Computed values

Crystal; Space group; Case; Theory; Remark; Result
SnMg3SeTe3; Pmm2; -; DFT (r2SCAN); -; orientationally averaged effective hole mass (harmonic average) 0.739 m₀
TaNb3B3C; Cm; -; N12; doubtful: the cell and its end members may not have kept one structure; TaNb3B4–TaNb3C4 mixing energy (Cm endmembers as reference) 170.1 meV per atom
Cd3Zn3Se2Te4; Cm; -; DFT-LDA; doubtful: it includes the strain energy of another functional's geometry; E_form -0.40 eV atom⁻¹
FeC2N2S2; P-1; -; PBEsol+DMFT; -; "max. long-lived d moment (PM state) 3.744 μB; maximum instantaneous local moment of a d shell 3.791 μB"
HfSeH2; R3m; -1.5% biaxial strain in the (0001) plane; vdW-DF3-opt1; -; average volume per atom 11.5 Å³/atom
Rb3LaBr6; R-3; -; SevenNet-0 (machine-learned potential); -; "single-crystal elastic constant C44 3.30 GPa; Poisson's ratio (Hill) 0.363; longitudinal sound velocity vl (polycrystalline) 1.951 km/s; transverse sound velocity vt of the polycrystalline aggregate 0.905 km/s; θD from the mean sound velocity 84.35 K"
SrCuH3; Cmc21; -; HISS; -; calculated smallest valence-to-conduction band gap at the same k-point 2.464 eV
InAl3P2As2; R3m; at 2 GPa; GFN1-xTB (tight binding); -; average volume per atom 22.0 Å³/atom
Hf3ZrC2N2; P-6m2; -; vdW-DF-cx; -; E_form -1.41 eV atom⁻¹
In5Al2As4P3; R3m; +4.5% shear strain between [1-100] and [0001]; hybrid DFT (HSE06); -; calculated band gap 1.03 eV
NiRh4Al5; P4/m; -; DFT (PBEsol); without LO-TO splitting; highest-frequency Γ mode without LO–TO splitting 381 cm⁻¹
Li3VSe2Te2; Cmm2; -; GAM; -; average volume per atom 34.2 Å³/atom